DFT results

According to r²SCAN, a neutral F interstitial in Ga3Al3N5As (P3m1) (48-atom cell) has a maximum change in position of a host atom of 0.118 Å.
According to r²SCAN, the neutral lanthanum self-interstitial (La(i)) in tetragonal La2Ru3RhGe4 (P-4m2, tetragonal) (periodic cell with 30 atoms) has a maximum change in position of a host atom of 0.652 Å.
At the r²SCAN level, the neutral niobium self-interstitial (Nb(i)) in tetragonal Y2TaNbSi2 (P-4m2, tetragonal) (periodic cell with 24 atoms) shows a maximum change in position of a host atom of 0.341 Å.
According to r²SCAN+D3(BJ), a neutral lithium interstitial (Li(i)) in monoclinic CaSb2O4 (C2/m, monoclinic) (periodic cell with 28 atoms) has a maximum change in position of a host atom of 0.440 Å.
According to r²SCAN, the neutral aluminum self-interstitial (Al(i)) in tetragonal Ga2Al (P4/mmm, tetragonal) (periodic cell with 54 atoms) has a maximum change in position of a host atom of 0.227 Å.
At the r²SCAN level, a neutral hydrogen interstitial (H(i)) in orthorhombic Fe2Pd6Au (Fmmm, orthorhombic) (periodic cell with 27 atoms) shows a maximum change in position of a host atom of 0.076 Å.
According to r²SCAN, a neutral Cu interstitial in Ga3PAsSb (P1) (24-atom cell) has a maximum change in position of a host atom of 0.178 Å.
According to GGA-PBEsol, a neutral lithium interstitial (Li(i)) in cubic Sr2TiCrO6 (Fm-3m, cubic) (periodic cell with 40 atoms) has a maximum change in position of a host atom of 0.325 Å.
At the r²SCAN level, a neutral Pd vacancy (next to 3 Co and 9 Pd) in Co2Pd3 (R-3m) (35-atom cell) (remark: doubtful: the cells may differ in a second way, such as a distortion that only some of them made, so their differences needn't come from the stated change) shows a maximum change in position of a host atom of 0.164 Å.
At the r²SCAN level, a neutral hydrogen interstitial (H(i)) in monoclinic ordered Sn0.0625Ge0.375Si0.5625 (Pm, monoclinic) (periodic cell with 32 atoms) shows a maximum change in position of a host atom of 0.583 Å.
At the r²SCAN level, a neutral He interstitial in Rh2CuSi (P4/mmm) (32-atom cell) shows a maximum change in position of a host atom of 0.178 Å.
According to r²SCAN+D3(BJ), a neutral Sb interstitial in InSb5Te9 (P1) (30-atom cell) has a maximum change in position of a host atom of 0.367 Å.
At the HSE06 level, the neutral selenium self-interstitial (Se(i)) in orthorhombic Ba2ZnSe3 (Pnma, orthorhombic) (periodic cell with 48 atoms) shows a maximum change in position of a host atom of 0.429 Å.
At the r²SCAN level, a neutral Ca interstitial in Ca2Pt4Zn3Ga (P-4m2) (30-atom cell) shows a maximum change in position of a host atom of 1.368 Å.
According to HSE06, the neutral magnesium self-interstitial (Mg(i)) in tetragonal ordered Mg0.625Cd0.375S (P-4, tetragonal) (periodic cell with 32 atoms) has a maximum change in position of a host atom of 1.468 Å.
At the r²SCAN level, a neutral Sc-on-Zr antisite in Sc3Zr3FeBi2 (P-62m) (27-atom cell) (remark: doubtful: the cells may differ in a second way, such as a distortion that only some of them made, so their differences needn't come from the stated change) shows a maximum change in position of a host atom of 0.302 Å.
According to r²SCAN, a neutral H interstitial in Sc6MnAs2 (P-62m) (27-atom cell) has a maximum change in position of a host atom of 0.107 Å.
At the r²SCAN level, the neutral strontium self-interstitial (Sr(i)) in tetragonal Sr2Ti2O5 (P4/mmm, tetragonal) (periodic cell with 36 atoms) shows a maximum change in position of a host atom of 0.479 Å.
At the r²SCAN level, a neutral carbon interstitial (C(i)) in monoclinic Ti5Te8 (C2/m, monoclinic) (periodic cell with 26 atoms) shows a maximum change in position of a host atom of 0.395 Å.
At the r²SCAN level, the neutral tellurium self-interstitial (Te(i)) in tetragonal CuGa4AlTe8 (P-42m, tetragonal) (periodic cell with 28 atoms) shows a maximum change in position of a host atom of 0.899 Å.
At the r²SCAN level, a neutral La interstitial in La2BiTe (I41/amd) (32-atom cell) shows a maximum change in position of a host atom of 0.348 Å.
At the r²SCAN level, a neutral hydrogen interstitial (H(i)) in tetragonal MgY2Sn9 (P4/mmm, tetragonal) (periodic cell with 24 atoms) shows a maximum change in position of a host atom of 0.369 Å.
At the r²SCAN level, a neutral N interstitial in Sc6PtTe2 (P31m) (27-atom cell) shows a maximum change in position of a host atom of 0.332 Å.
At the r²SCAN+D3(BJ) level, the neutral sulfur self-interstitial (S(i)) in trigonal VSnS3Te (P3m1, trigonal) (periodic cell with 24 atoms) shows a maximum change in position of a host atom of 0.434 Å.
At the r²SCAN level, a neutral Sb interstitial in Ti2SbS (R3m) (52-atom cell) shows a maximum change in position of a host atom of 0.650 Å.
According to r²SCAN, a neutral tungsten vacancy (V(W)) (site 6 of 6) in orthorhombic ZrTaW14 (Cmmm, orthorhombic) (periodic cell with 32 atoms) has a maximum change in position of a host atom of 0.142 Å.
At the r²SCAN level, a neutral Al interstitial in InAlP2 (Aem2) (32-atom cell) shows a maximum change in position of a host atom of 0.183 Å.
At the r²SCAN level, the neutral gold self-interstitial (Au(i)) in orthorhombic La4Pt3Au (Pmm2, orthorhombic) (periodic cell with 32 atoms) shows a maximum change in position of a host atom of 0.348 Å.
At the r²SCAN level, a neutral hydrogen interstitial (H(i)) in monoclinic Ba4Bi2O (P21/m, monoclinic) (periodic cell with 28 atoms) shows a maximum change in position of a host atom of 0.494 Å.
At the r²SCAN level, the neutral indium self-interstitial (In(i)) in cubic Na3AuIn2 (Fd-3m, cubic) (periodic cell with 24 atoms) shows a maximum change in position of a host atom of 0.202 Å.
According to GGA-PBEsol, a neutral hydrogen interstitial (H(i)) in orthorhombic CoNiSi4 (Pmmn, orthorhombic) (periodic cell with 24 atoms) has a maximum change in position of a host atom of 0.114 Å.
At the r²SCAN level, a neutral helium interstitial (He(i)) in tetragonal TaMnGa2 (P4/mmm, tetragonal) (periodic cell with 32 atoms) shows a maximum change in position of a host atom of 0.209 Å.